{"formula": "ordered NiGe0.5Si0.5(001) surface", "sg": "P2_1, no. 4", "case": "9.1 Å thick film", "xc": "DFT (PBE)", "workfunction [eV]": 4.6}